{"compound": "CaGaAs", "space_group": "Pnma", "method": "r2SCAN", "E_form [eV/atom]": -0.9}
{"compound": "Ta2NiPd9", "space_group": "P4/mmm", "method": "r2SCAN", "E_form [eV/atom]": -0.3}
{"compound": "NiAgBr₆", "space_group": "P-1", "method": "r2SCAN+U+rVV10", "E_form [eV/atom]": -0.2}
{"compound": "IrCoLa₄", "space_group": "Cmmm", "method": "r2SCAN", "E_form [eV/atom]": -0.3}
{"compound": "Cu₂BaAs₂", "space_group": "P4/mmm", "method": "r2SCAN", "E_form [eV/atom]": -0.5}
{"compound": "C20H20N2O6", "space_group": "P-1", "method": "r2SCAN+rVV10", "E_form [eV/atom]": -0.3}
{"compound": "Pt3As2", "space_group": "Ibam", "method": "r2SCAN", "E_form [eV/atom]": -0.3}
{"compound": "InPd₂Eu₂", "space_group": "C2/c", "method": "r2SCAN", "E_form [eV/atom]": -0.8}
{"compound": "Pu₂AcRb₃O₉", "space_group": "C2", "method": "r2SCAN+U", "E_form [eV/atom]": -2.7}
{"compound": "NiCa₂C₄", "space_group": "Ibam", "method": "r2SCAN", "E_form [eV/atom]": -0.1}
{"compound": "PuAgBa₂O₆", "space_group": "C2/m", "method": "r2SCAN+U", "E_form [eV/atom]": -2.5}
{"compound": "Mn₂Tl₂Cl₇", "space_group": "C2/m", "method": "r2SCAN+U+rVV10", "E_form [eV/atom]": -1.3}